compound; symmetry; case; functional; remark; γ_surf [J/m^2]
(010) Y₂Zr₂O₇ surface; C2/m, #12; 9.4 Å slab; r2SCAN+D3(BJ)-ATM; -; 1.42
(100) ScCuB surface; Cmcm, #63; 6.8 Å slab; HSE; doubtful: it includes the strain energy of another functional's geometry; 2.29
La3Rh2NiSn3; P-62m; (10-10) surface, 19.4 Å film; DFT-LDA; doubtful: it includes the strain energy of another functional's geometry; 1.28
(100) Ta₃TiC₄ surface; I4/mmm, #139; 11.0 Å slab; r²SCAN; -; 1.77
(112̄0) MgCuP surface; P6₃mc, #186; 3.9 Å slab; r2SCAN+rVV10; -; 1.27
(010) CuCd₂GaS₄ surface; Cm, #8; 3.9 Å slab; r²SCAN; -; 0.33
(001) Ca₄IrPt surface; C2/c, #15; 7.8 Å slab; DFT-LDA; doubtful: it includes the strain energy of another functional's geometry; 1.16
(110) MgYPt₂ surface; P4/mmm, #123; 9.8 Å slab; rVV10; doubtful: it includes the strain energy of another functional's geometry; 1.17
(101̄0) UIrAl surface; P6̄2m, #189; 17.7 Å slab; r²SCAN; doubtful: it includes the strain energy of another functional's geometry; 1.70
(100) GdScGe surface; I4/mmm, #139; 6.3 Å slab; HSE12s; doubtful: it includes the strain energy of another functional's geometry; 1.36
Ca2MgIn6; P-3m1; (11-20) surface, 9.6 Å film; rev-vdW-DF2; doubtful: it includes the strain energy of another functional's geometry; 0.73
(010) TiPtSi₂ surface; Pmn2₁, #31; 5.6 Å slab; r2SCAN+SOC; doubtful: it includes the strain energy of another functional's geometry; 1.45
(010) YSc₅S₆ surface; C2/m, #12; 16.5 Å slab; r²SCAN; -; 1.08
(100) Co₃Ni₈ surface; C2/m, #12; 3.8 Å slab; HSEsol; doubtful: it includes the strain energy of another functional's geometry; 2.17
(0001) Ti₆Bi₂N surface; P3̄m1, #164; 19.2 Å slab; PET-OMAD-S (machine-learned potential); -; 1.49
(100) Ti₄Al surface; Imma, #74; 4.4 Å slab; EAM (force field); -; 1.18